At the r2SCAN+SOC level, the (100) surface of ZrAsS (space group No. 71) (8.9 Å film) shows a DOS near E_F (about ±0.2 eV) of 0.118 states/eV per atom. According to DFT (PBEsol), a (111)-oriented slab of palladium nickel nitride Pd2Ni6N (about 8 Å thick (on the ordered crystal's own axes)) has a DOS near E_F (about ±0.2 eV) of 1.431 states/eV per atom. At the DFT (r2SCAN) level, intermetallic Ti4CrPd3 (space group No. 123) shows a DOS near E_F (about ±0.2 eV) of 1.170 states/eV per atom, a modulus of rigidity (Hill average) of 33.21 GPa, an isotropic Young's modulus in the Voigt–Reuss–Hill (VRH) scheme of 93.42 GPa, an elastic stiffness c11 of 185.4 GPa, an elastic stiffness c12 of 147.3 GPa and an elastic stiffness c13 of 159.7 GPa. At the DFT (PBEsol) level, intermetallic CoNi2Al2 (space group No. 166) shows a heat of formation of -0.24 eV per atom.